Computed values

compound & space group & case & theory & result \\
\hline
YRu & Pm-3m & - & DFT-r2SCAN & atomic volume 20 Å^3/atom \\
orthorhombic In$_2$BSbAs$_2$ & Imm2 & - & DFT-r2SCAN & atomic volume 25 Å^3/atom \\
monoclinic sodium gallium chloride Na$_4$GaCl$_5$ & C2/m & +1% biaxial strain in the (001) plane & DFT-HSE06 & lattice parameter a 13.66 Å; b lattice parameter 4.081 Å; cell parameter along the c axis 9.957 Å; mass density 2.339 g/cm^3; average distance from each atom to its closest neighbor 2.836 Å; shortest bond length from Cl to its first coordination sphere 2.811 Å \\
tetragonal barium aluminum oxide Ba$_2$AlO$_4$ & I4/mmm & - & DFT-r2SCAN & ΔE$_f$ -2.8 eV per atom \\